Simulation summary

Ag1 Co1 Cu1 Sn1 (R3m, no. 160) by DFT-PBEsol → cell volume per atom 14.9 A^3/atom
Ag1 As1 Cl1 Ni1 (R3m, no. 160) by MACE-MPA-0 (machine-learned potential) → cell volume per atom 18.6 A^3/atom
O4 Si1 Ti1 (Cmmm, no. 65) by MACE-MPA-0 (machine-learned potential) → cell volume per atom 9.3 A^3/atom
K1 La1 O6 Ti1 Zr1 (I-4, no. 82), biaxial ε∥ = +3%, (001) plane by PET-MAD-S 1.6 (machine-learned potential) → cell volume per atom 13.3 A^3/atom
W2MoSi6 (C222), +0.8% biaxial strain in the (100) plane by DFT-r2SCAN → cell volume per atom 13.5 A^3/atom
ordered Hf0.5Zr0.5Mo2 (F-43m, no. 216), under uniaxial strain of -1% in the [001] direction by DFT-PBE → cell volume per atom 18.2 A^3/atom
rubidium-intercalated graphite (RbC8), under uniaxial strain of +1.2% in the [010] direction by DFT-r2SCAN → cell volume per atom 13.5 A^3/atom
Fe2PtPd (Cmmm), at 8 GPa by EAM (force field) → cell volume per atom 12.5 A^3/atom